Computed values

We ran PBEsol on r²SCAN+rVV10 geometries on a shorted capacitor of polar (Pca21) ZrO2 (111) between Re(0001) electrodes (6 cation planes thick, hcp Re strained to fit the film, abrupt single-domain model, polarization counted from cubic fluorite) (remark: not checked against measurements) and found that its internal electric field along the film normal (positive along the polarization) is -1.2 MV/cm. When an O atom (bonded to 2 In and 1 Zn; to 2 In and 2 Zn without the defect; 3.99 Å from the defect) at an O vacancy (charge +2; the missing O was bonded to 3 In and 1 Zn; nearest metals In at 2.3 Å, In at 2.3 Å, In at 2.6 Å, Zn at 2.7 Å and In at 3.3 Å) in non-crystalline In-Zn oxide of metal composition In:Zn = 2:1 is calculated with r2SCAN (remark: not checked against measurements; a learned potential made the glass; includes a lasting rearrangement of the glass; without the cell's charged background, about 0.2 eV higher per unit of positive charge; with the core hole its sign may differ), the ΔE$_B$(O 1s, initial state) with respect to the pristine-film O average is -0.46 eV and the initial-state contribution to the O 1s binding energy shift, referenced to the same atom with no defect present is -0.37 eV. When an In atom (bonded to 6 O; 2.70 Å from the defect) at interstitial H (charge -1; as a hydroxyl; nearest metals In at 2.7 Å, In at 2.7 Å, In at 2.7 Å, In at 2.8 Å and Ga at 3.1 Å) in amorphous phase of In-Ga-Zn-O with 3:1:1 cation stoichiometry is calculated with r2SCAN (remark: not checked against measurements; a learned potential made the glass; metals trap two of the electrons, and in HSE06 such forms are almost never as stable as charge +1; includes a lasting rearrangement of the glass; without the cell's charged background, about 0.2 eV higher per unit of positive charge; with the core hole its sign may differ), the ΔE$_B$(In 1s, initial state) with respect to the pristine-film In average is -0.48 eV and the initial-state contribution to the In 1s binding energy shift, referenced to the same atom with no defect present is 0.15 eV. When the step in which adsorbed MoBr$_4$ and adsorbed SiCl$_3$ react to give adsorbed MoBr$_3$ and adsorbed SiBrCl$_3$ on Si-terminated Mo$_5$Si$_3$(110) is calculated with rev-vdW-DF2 (remark: this method puts whole depositions too far uphill), the surface reaction energy ΔE, each adsorbate in its own cell is -0.40 eV. We ran r²SCAN with semicore states on an O atom (bonded to 3 In at 2.04 to 2.12 Å) in In$_2$O$_3$ in the amorphous phase (pristine structure from quench run 7) (remark: such values missed their lab check; a learned potential made the glass) and found that its electric quadrupole coupling constant C_Q of the O-17 nucleus is 5.54 MHz. We ran binary-encounter-Bethe (BEB) theory on G0W0 levels//ωB97X-D3(BJ) on gaseous SnMe3(NC4H8) (name: trimethyl(pyrrolidino)tin) (remark: not checked against measurements) and found that its Maxwellian electron-impact ionization rate coefficient at T$_e$ = 2 eV is 9e-16 m³/s, its Maxwellian electron-impact ionization rate coefficient at T$_e$ = 3 eV is 6.5e-15 m³/s, its Maxwellian electron-impact ionization rate coefficient at T$_e$ = 5 eV is 4e-14 m³/s and its Maxwellian electron-impact ionization rate coefficient at T$_e$ = 10 eV is 2e-13 m³/s. We ran HSE06 on Hg$_{\mathrm{Ti}}$ in rutile titanium dioxide (total magnetization (μB): 0 for q = +2, 1 for q = +1) (remark: one charge is never the lowest (negative U); depends on the cell's size; such barriers missed their lab check, and real ones can be far lower) and found that its electron capture barrier E$_b$ (classical, CCD, initial charge state q = +2) is 0.46 eV and its Marcus barrier height for electron trapping at the defect with charge +2 is 0.56 eV. When the reaction Ta(CH3O)5(NH)* → Ta(CH3O)4(NH)* + CH3O* on N-terminated ε-TaN(10-11) is calculated with rev-vdW-DF2, the d(Ta–O) at the transition state for the bond being cleaved is 2.59 Å, the abs(ν$_{imag}$) at the TS, rigid slab is 64 cm^-1, the Q$_{ads}$^TS (Bader, net) is -1.45 e and the zero-point energy correction to the forward activation energy is -0.01 eV. We ran harmonic transition-state theory on r²SCAN+rVV10//rev-vdW-DF2 on the reaction Co(EtCp)* + H* → Co* + EtCpH* on Co/Si-terminated CoSi2(110) (EtCpH: 1-ethylcyclopentadiene) (remark: the same calculation in rev-vdW-DF2 missed its lab check on barriers) and found that its 200 °C forward rate constant per site at unit coverages, log10(k/s⁻¹) is 3.5, its 300 °C forward rate constant per site at unit coverages, log10(k/s⁻¹) is 5.2, its 400 °C forward rate constant per site at unit coverages, log10(k/s⁻¹) is 6.5 and its log₁₀(k_−1/s⁻¹), reverse step, per site with θ = 1 for each reacting adsorbate, T = 300 °C is 2.8. We ran HSE06 on Na$_{\mathrm{In}}$ in zinc-blende indium phosphide (F$\bar{4}$3m, cubic) (charge -1, spin 1/2, about C3v symmetry, nucleus: P with 3 In at 2.55 to 2.56 Å and 1 Na at 2.79 Å, with the most spin) (remark: the isotropic part lacks core polarization) and found that its smallest-magnitude principal value of the ³¹P hyperfine tensor is -108 MHz, its middle principal phosphorus-31 HFC value by magnitude is -108 MHz and its largest-magnitude principal value of the ³¹P hyperfine tensor is 569 MHz. We ran binary-encounter-Bethe (BEB) theory on G0W0 levels//ωB97X-D3(BJ) on gaseous Co(iPr-amd) (name: (N,N'-diisopropylacetamidinato)cobalt) (remark: not checked against measurements) and found that its σ$_{max}$ (total electron-impact ionization) is 33.4 Å² and its electron kinetic energy at the ionisation cross-section peak (E$_{peak}$) is 77 eV. When an O atom (neighbours Ga at 1.84 Å (which has 4 O), Zn at 2.04 Å (3 O), Zn at 2.06 Å (4 O), Zn at 2.10 Å (5 O); 2.65 Å from the defect) at an O vacancy (charge 0; the missing O was bonded to 1 Ga and 2 Zn; nearest metals Ga at 1.5 Å, Zn at 1.6 Å, Zn at 2.5 Å, Ga at 3.2 Å and Ga at 3.5 Å) in amorphous Ga-Zn oxide (Ga:Zn = 5:1) is calculated with r2SCAN (remark: not checked against measurements; a learned potential made the glass; with the core hole its sign may differ), the ΔE$_B$(O 1s, initial state) with respect to the pristine-film O average is 0.17 eV and the initial-state contribution to the O 1s binding energy shift, referenced to the same atom with no defect present is 0.50 eV. We ran r2SCAN on a nearest-neighbor Sc$_{\mathrm{Ga}}$–Va$_{\mathrm{Ga}}$ pair in wurtzite gallium nitride (charge -3, atom: N with 2 Ga at 1.84 Å and 1 Sc at 1.93 Å, 1.9 Å from the defect) and found that its net Bader charge on N in the ground state is -1.62 e and its Bader charge difference Δq of N (defective minus pristine crystal) is -0.01 e. We ran PBEsol on Pt diffusion along the coincidence interface of Cu(111) with N-terminated TiN(111) (matched at 4:3 surface cells, rotated by 30°, TiN strained by -2.4% and -2.4%) (remark: the same calculation in r2SCAN missed its lab check; an idealized interface) and found that its segregation energy referenced to the solute's lowest-energy site in bulk Cu (negative values favor segregation) is -0.01 eV. We ran B2GP-PLYP-D3(BJ)//ωB97X-D3(BJ) on the gas-phase dissociative electron attachment e⁻ + GeMe3(NiPr2) → GeMe3⁻ + NiPr2 (remark: not checked against measurements) and found that its thermochemical threshold at 0 K is 2.02 eV. We ran RPBE//rev-vdW-DF2 on the elementary step AlI$_3$(ads) + CuCl(ads) → AlClI$_3$(ads) + Cu(ads) on θ-CuAl$_2$(101) (Al/Cu termination) (remark: this method puts whole depositions too far uphill) and found that its surface reaction energy ΔE, each adsorbate in its own cell is 0.43 eV. When C on O's site next to F on O's site in alpha-Al2O3 (R-3c) (charge 0, spin 1/2, about C1 symmetry, nucleus: Al with 4 O at 1.82 to 2.08 Å and 1 C at 1.97 Å, 1.97 Å from the atom with the most spin) is calculated with r²SCAN on HSE06 geometries (remark: the isotropic part lacks core polarization), the ²⁷Al isotropic hyperfine coupling constant is 66.4 MHz and the ²⁷Al dipolar hyperfine coupling b (A$_∥$ = a$_{iso}$ + 2b) is 8.73 MHz. When the elementary step *COOH → *CO$_2$ + *H on the Si/Ti-terminated (131) facet of TiSi$_2$ (C54 structure, a < b < c) is calculated with r²SCAN+rVV10//rev-vdW-DF2 (remark: the same calculation in rev-vdW-DF2 missed its lab check), the activation energy from the adsorbed reactant is 0.48 eV. When one impact of a neutral 15 eV Ar atom on bare a-InGaZnO$_4$ surface (impacting along the normal, with in-plane distances of 0.86 Å from O (2.0 Å below the surface top) and 1.02 Å from Zn (2.0 Å below the surface top), at 0 K) is calculated with r²SCAN molecular dynamics (remark: the total energy wasn't well conserved; one trajectory, not a mean; a learned potential made the glass), the energy of the most energetic O recoil in the target is 2.23 eV, the energy of the most energetic In recoil in the target is 1.12 eV, the energy of the most energetic Ga recoil in the target is 1.16 eV and the energy of the most energetic Zn recoil in the target is 4.78 eV. We ran transition-state theory with Eckart tunneling on PBE0-D3(BJ)//ωB97X-D3(BJ) on the ligand redistribution WOF$_4$(g) + In(CH$_3$)$_3$(g) → WO(CH$_3$)F$_3$(g) + In(CH$_3$)$_2$F(g) (remark: not checked against measurements) and found that its common logarithm of the high-pressure limiting rate coefficient in cm³ molecule⁻¹ s⁻¹ at 100 °C is -17.7, its common logarithm of the high-pressure limiting rate coefficient in cm³ molecule⁻¹ s⁻¹ at 200 °C is -17.1, its common logarithm of the high-pressure limiting rate coefficient in cm³ molecule⁻¹ s⁻¹ at 300 °C is -16.7 and its common logarithm of the high-pressure limiting rate coefficient in cm³ molecule⁻¹ s⁻¹ at 400 °C is -16.4. When a Zn atom (bonded to 5 O; to 4 O without the defect; 2.19 Å from the defect) at an O vacancy (charge +2; the missing O was bonded to 2 Ga and 1 Zn; nearest metals Ga at 1.4 Å, Zn at 2.2 Å, Ga at 2.5 Å, Zn at 2.7 Å and Zn at 2.8 Å) in amorphous In-Ga-Zn oxide (In:Ga:Zn = 2:1:3) is calculated with r2SCAN (remark: such values missed their lab check; a learned potential made the glass; includes a lasting rearrangement of the glass), the C_Q (e²qQ/h) of ⁶⁷Zn is 10.9 MHz and the EFG asymmetry parameter η is 0.18. When near-interface C_Si in SiO$_2$/4H-SiC (polar faces) (5.2 Å into the amorphous SiO2 from interface 2, the C face, (000-1), of 4H-SiC against SiO2, at a site bonded to 4 O, Fermi level at the VBM of 4H-SiC, against graphite and Si) is calculated with r2SCAN (remark: one site in one model; not converged with the cell's size; not checked against measurements), the ΔH$_f$ (q = -2) is 14.39 eV. We ran rev-vdW-DF2 on atomic P adsorbed on Al/Cu-terminated η2-CuAl(001) (axes b < c < a) and found that its net atoms-in-molecules (AIM) charge of the adsorbate is -1.47 e, its work function change upon adsorption at one adsorbate per 1.23 nm² is 0.20 eV and its largest harmonic frequency of the adsorbed species is 235 cm^-1. We ran HSE06 ΔSCF on an O atom (bonded to 1 H at 0.98 Å, 1 Ga at 1.99 Å and 1 In at 2.20 Å; bonded to the added H; 5.3 Å into the amorphous InGaZn4O7 from the interface) at Al on Zn's site with added H (charge +2; 3.6 Å into the amorphous InGaZn4O7 from the interface) in a stack of amorphous HfO2 on amorphous InGaZn4O7 (remark: atoms' shifts narrowly missed their lab check; one small model of the interface) and found that its ΔBE(O 1s) vs. the interior mean of defect-free amorphous InGaZn$_4$O$_7$ is 2.01 eV.